{"compound": "anatase (TiO2)", "system": "K at an interstitial site (K_{i})", "method": "r2SCAN", "Bader charge of the K atom (defect charge +1) [e]": 0.73}
{"compound": "β-Ga2O3", "system": "K at an interstitial site (K_{i})", "method": "r2SCAN", "Bader charge of the K atom (defect charge +1) [e]": 0.77}
{"compound": "HfO2", "space_group": "#29", "system": "K-on-Hf substitution (K_{Hf})", "method": "r2SCAN", "remark": "this charge state isn't settled", "Bader charge of the K atom (defect charge +3) [e]": 0.83, "Bader charge of the K atom (defect charge -1) [e]": 0.82, "Bader charge of the K atom (defect charge -3) [e]": 0.79}
{"compound": "2H-WS2", "space_group": "#194", "system": "K-on-W substitution (K_{W})", "method": "r2SCAN+rVV10", "Bader charge of the K atom (defect charge 0) [e]": 0.64, "Bader charge of the K atom (defect charge -2) [e]": 0.62}